Computed values

PtNiSi (space group P3m1), neutral Ni vacancy (13-fold site), 24-atom cell
functional: PBE
mean density of states in a window of roughly ±0.4 eV centred on EF: 0.366 states/eV per atom

CuIrAl intermetallic (space group Pmmm)
functional: PBEsol
mean density of states in a window of roughly ±0.4 eV centred on EF: 0.354 states/eV per atom